| Crystal | Case | Theory | Remark | B_H [GPa] | Hill shear modulus, G_H [GPa] |
|---|---|---|---|---|---|
| Gd-doped polar orthorhombic Hf0.5Zr0.5O2 (Pca2₁) with Gd on 12.5% of cation sites and charge-compensating vacancies on 3.12% of O sites | no applied stress, one SQS realization with cell contents Hf14Zr14Gd4O62 | r2SCAN | not checked against measurements | 199 | 87 |
| polar orthorhombic (Pca21) Hf0.5Zr0.5O2 with Gd on 3.12% of the cation sites and Ta on 3.12% of the cation sites | stress-free, one quasi-random Hf15Zr15GdTaO64 cell | LDA | not checked against measurements | 228 | 113 |
| monoclinic P21/c HfO2 co-doped with Al (6.25%) and V (6.25%) on the cation sublattice | no applied stress, one SQS realization with cell contents Hf28Al2V2O64 | r2SCAN+rVV10 | not checked against measurements | 198 | 90 |
| Fe-doped polar orthorhombic ZrO2 (Pca2₁) with Fe on 12.5% of cation sites and charge-compensating vacancies on 3.12% of O sites | no applied stress, one SQS realization with cell contents Zr28Fe4O62 | LDA | not checked against measurements; the gap is narrow, which makes responses unsure | 187 | 80 |
| polar orthorhombic (Pca21) HfO2 with Ba on 3.12% of the cation sites and Nb on 6.25% of the cation sites | stress-free, one quasi-random Hf29Nb2BaO64 cell | r2SCAN+rVV10 | not checked against measurements | 211 | 111 |
| Y-doped polar orthorhombic Hf0.5Zr0.5O2 (Pca2₁) with Y on 12.5% of cation sites and charge-compensating vacancies on 3.12% of O sites | no applied stress, one SQS realization with cell contents Hf14Zr14Y4O62 | HSE06 | not checked against measurements | 200 | 90 |
| anion-doped polar o-HfO2 with 6.25% of the anion sites occupied by N and 3.12% of the O sites vacant as charge compensation | σ = 0, Hf32O58N4 supercell | PBEsol | not checked against measurements | 220 | 102 |
| tetragonal P42/nmc phase of ZrO2 with Si on 3.12% of the cation sublattice and charge-uncompensated vacancies on 3.12% of the O sublattice | no applied stress, one SQS realization with cell contents Zr31SiO62 | r2SCAN+rVV10 | not checked against measurements | 195 | 71 |